Simulation summary

When the reaction O-Hf(NEtMe)3* + H2O → O-Hf(NEtMe)2(OH)* + HNEtMe (co-reactant's ligand exchange; following O-H* + Hf(NEtMe)4 → O-Hf(NEtMe)3* + HNEtMe; the grafted Hf is bonded to two O of the surface) on hydroxylated m-HfO₂(-111) with 2.3 terminal and 2.3 bridging OH groups per nm² (1.31 nm² surface cell) is calculated with r2SCAN+rVV10, the H-N distance at the transition state (a bond that the reaction forms) is 1.45 Å, the Hf-O distance at the transition state (a bond that the reaction forms) is 2.33 Å, the O-H distance at the transition state (a bond that the reaction breaks) is 1.10 Å, the Hf-N distance at the transition state (a bond that the reaction breaks) is 2.29 Å and the lower bound on the transition state's imaginary frequency is 365 cm-1. When the reaction O-H* + SiH2(NEt2)2 → O-SiH2(NEt2)* + HNEt2 (first ligand exchange) on hydroxylated α-Al2O3(0001), with 15.3 bridging OH per nm² (1.37 nm² cell) is calculated with r2SCAN+rVV10, the H-N distance at the transition state (a bond that the reaction forms) is 1.91 Å, the Si-O distance at the transition state (a bond that the reaction forms) is 1.81 Å, the O-H distance at the transition state (a bond that the reaction breaks) is 0.99 Å, the Si-N distance at the transition state (a bond that the reaction breaks) is 1.82 Å and the lower bound on the transition state's imaginary frequency is 998 cm-1. When the reaction O-Ta(NMe2)4* + H2O → O-Ta(NMe2)3(OH)* + HNMe2 (co-reactant's ligand exchange; following O-H* + Ta(NMe2)5 → O-Ta(NMe2)4* + HNMe2; the grafted Ta is bonded to two O of the surface) on amorphous InGaZnO₄ with a surface OH concentration of 6.9 per nm² (1.16 nm² surface cell) is calculated with r2SCAN+rVV10 (remark: one patch of a glass that a learned potential made), the H-N distance at the transition state (a bond that the reaction forms) is 1.39 Å, the Ta-O distance at the transition state (a bond that the reaction forms) is 2.62 Å, the O-H distance at the transition state (a bond that the reaction breaks) is 1.11 Å, the Ta-N distance at the transition state (a bond that the reaction breaks) is 2.25 Å and the lower bound on the transition state's imaginary frequency is 307 cm-1. When the reaction O-H* + SnMe(NMe2)3 → O-SnMe(NMe2)2* + HNMe2 (first ligand exchange) on hydroxylated wurtzite ZnO(0001) surface with a bridging OH density of 5.6 nm⁻² (1.08 nm² surface cell) is calculated with r2SCAN+rVV10 (remark: the polar slab has an unscreened field), the H-N distance at the transition state (a bond that the reaction forms) is 1.36 Å, the Sn-O distance at the transition state (a bond that the reaction forms) is 2.17 Å, the O-H distance at the transition state (a bond that the reaction breaks) is 1.16 Å, the Sn-N distance at the transition state (a bond that the reaction breaks) is 2.33 Å and the lower bound on the transition state's imaginary frequency is 739 cm-1. We ran r2SCAN+rVV10 on the reaction Mo(NtBu)2(NMe2)* + H2 → MoH(NtBu)2* + HNMe2 on amorphous SiO₂ at a coverage of 4.1 OH/nm² after conversion of one O-H* site to O-Mo(NᵗBu)₂(NMe₂)* by Mo(NᵗBu)₂(NMe₂)₂ with release of HNMe₂ (1.45 nm² supercell) (remark: one patch of a glass that a learned potential made; the slab has a lower form) and found that its H-N distance at the transition state (a bond that the reaction forms) is 1.46 Å, its Mo-H distance at the transition state (a bond that the reaction forms) is 1.89 Å, its H-H distance at the transition state (a bond that the reaction breaks) is 0.97 Å, its Mo-N distance at the transition state (a bond that the reaction breaks) is 2.13 Å, its lower bound on the transition state's imaginary frequency is 1146 cm-1 and its zero-point correction to the transition-state energy (relative to the separated reactants) is 0.11 eV. We ran r2SCAN+rVV10 on the reaction N-H* + Zr(NMe2)4 → N-Zr(NMe2)3* + HNMe2 (first ligand exchange) on Si(100)-(2×1) fully terminated by H–Si–Si–NH₂ dimers, all oriented the same way along the row (1.18 nm² supercell) and found that its H-N distance at the transition state (a bond that the reaction forms) is 1.34 Å, its Zr-N distance at the transition state (a bond that the reaction forms) is 2.43 Å, its N-H distance at the transition state (a bond that the reaction breaks) is 1.26 Å, its Zr-N distance at the transition state (a bond that the reaction breaks) is 2.30 Å and its lower bound on the transition state's imaginary frequency is 1055 cm-1. When the reaction MeSH → CH3S* + H* (by C-H scission, with the H going to the surface's N; MeSH = methanethiol) on bare TiN(100) (1.16 nm² cell) is calculated with r2SCAN+rVV10, the H-N distance at the transition state (a bond that the reaction forms) is 1.22 Å, the C-H distance at the transition state (a bond that the reaction breaks) is 1.50 Å and the lower bound on the transition state's imaginary frequency is 1067 cm-1. We ran r2SCAN+rVV10 on the reaction Hf-N-H* + Ti(NMe2)4 → Hf-N-Ti(NMe2)3* + HNMe2 (next cycle's ligand exchange; following N-H* + HfCl4 → N-HfCl3* + HCl and then N-HfCl3* + NH3 → N-HfCl2(NH2)* + HCl and then N-HfCl2(NH2)* + NH3 → N-HfCl(NH2)2* + HCl and then N-HfCl(NH2)2* + NH3 → N-Hf(NH2)3* + HCl; the grafted Hf is bonded to one N and two NH2 of the surface) on β-Si₃N₄(0001) surface with 6.0 NH₂/nm² and 6.0 NH/nm² (1.50 nm² surface cell) and found that its H-N distance at the transition state (a bond that the reaction forms) is 1.38 Å, its Ti-N distance at the transition state (a bond that the reaction forms) is 2.08 Å, its N-H distance at the transition state (a bond that the reaction breaks) is 1.24 Å, its Ti-N distance at the transition state (a bond that the reaction breaks) is 2.27 Å and its lower bound on the transition state's imaginary frequency is 1100 cm-1. We ran r2SCAN+rVV10 on the reaction O-H* + O-Hf(NEtMe)3* → (O)2Hf(NEtMe)2* + HNEtMe (later ligand exchange; following O-H* + Hf(NEtMe)4 → O-Hf(NEtMe)3* + HNEtMe; the grafted Hf is bonded to two O of the surface) on hydroxylated m-ZrO₂(-111) with 4.5 bridging OH groups per nm² (1.33 nm² surface cell) and found that its H-N distance at the transition state (a bond that the reaction forms) is 1.37 Å, its O-H distance at the transition state (a bond that the reaction breaks) is 1.16 Å, its Zr-N distance at the transition state (a bond that the reaction breaks) is 3.31 Å, its Hf-N distance at the transition state (a bond that the reaction breaks) is 2.21 Å and its lower bound on the transition state's imaginary frequency is 732 cm-1. We ran r2SCAN+rVV10 on the reaction CH3* → CH2* + H* (decomposition of an adsorbed fragment; the group's H moves to a surface N atom that is three or more bonds from its site, and its C atom bonds to a surface Ga atom that is two bonds from its site) at two bonded surface atoms (Ga-CH3 and N-H) on otherwise uncovered (11-20) surface of GaN (1.14 nm² surface cell) (remark: a structure isn't fully relaxed) and found that its H-N distance at the transition state (a bond that the reaction forms) is 1.08 Å, its C-Ga distance at the transition state (a bond that the reaction forms) is 3.01 Å, its C-H distance at the transition state (a bond that the reaction breaks) is 1.85 Å and its lower bound on the transition state's imaginary frequency is 298 cm-1. When the reaction C6H6N* + H2 → aniline + H* at a full inhibitor layer of aniline (bound by aniline + OH* → C6H6N* + H2O; 2.7 per nm²) on OH-terminated amorphous TiO₂ (4.1 OH nm⁻²) (1.46 nm² supercell) is calculated with r2SCAN+rVV10 (remark: one patch of a glass that a learned potential made), the H-N distance at the transition state (a bond that the reaction forms) is 1.37 Å, the H-Ti distance at the transition state (a bond that the reaction forms) is 1.94 Å, the H-H distance at the transition state (a bond that the reaction breaks) is 0.99 Å, the N-Ti distance at the transition state (a bond that the reaction breaks) is 2.09 Å, the lower bound on the transition state's imaginary frequency is 1220 cm-1 and the zero-point correction to the transition-state energy (relative to the separated reactants) is 0.11 eV. When the reaction O-H* + Mo(NtBu)2(NMe2)2 → O-Mo(NtBu)(NHtBu)(NMe2)2* (Mo(NtBu)2(NMe2)2 = bis(tert-butylimido)bis(dimethylamido)molybdenum) on OH-terminated amorphous Ta₂O₅ (4.7 OH nm⁻²) (1.27 nm² supercell) is calculated with r2SCAN+rVV10 (remark: crowded by its periodic images; one patch of a glass that a learned potential made; the slab has a lower form), the H-N distance at the transition state (a bond that the reaction forms) is 1.41 Å, the Mo-O distance at the transition state (a bond that the reaction forms) is 3.29 Å, the O-H distance at the transition state (a bond that the reaction breaks) is 1.11 Å and the lower bound on the transition state's imaginary frequency is 112 cm-1.